Computed values

compound	system	functional	remark	result
initially clean amorphous InGaZnO4 after adsorption of 1.7 HBr/nm²	1.16 nm² cell	r2SCAN+rVV10	a rebuilt layer, which a real surface needn't reach; from a provisional projection; one patch of a glass that a learned potential made	mean ICOHP of the intact back bonds to Ga, In before the modification (surface O bonded to 1 H of the added atoms) -6.54 eV; mean ICOHP of the intact back bonds to Ga, In after the modification (surface O bonded to 1 H of the added atoms) -5.47 eV
α-cristobalite SiO2(101) with 4.9 single silanols per nm²	etch step (*O)3SiBr + HF(g) → (*O)2SiBrF + *OH (HF breaking the Si-O back bond), 1.63 nm² cell	transition-state theory on RPBE//r2SCAN+rVV10	r2SCAN+rVV10 missed its lab check on barriers	log10 reaction rate (s⁻¹ per free site, from gas, 1 Torr, 25 °C) -20.5; log10 reaction rate (s⁻¹ per free site, from gas, 1 Torr, 250 °C) -10.7; log10 reaction rate (s⁻¹ per free site, from gas, 1 Torr, 600 °C) -5.5; log10 of the elementary-step rate constant in s⁻¹ from the adsorbed state at T = 25 °C -15.0; log10 of the elementary-step rate constant in s⁻¹ from the adsorbed state at T = 250 °C -3.4; log10 of the elementary-step rate constant in s⁻¹ from the adsorbed state at T = 600 °C 2.8